Computed values

crystal, case, method, remark, shortest bond from adsorbate P to surface Al [Å], largest change in P-H bond length on adsorption [Å]
PH₃ adsorbate on non-crystalline Al₂O₃ with an areal density of 7.2 OH groups per nm², "molecular adsorption, coverage 0.90 nm⁻²", r2SCAN+rVV10, "one small patch, and a learned potential made the glass; the surface is metastable, as it has a lower form", 2.64, -0.008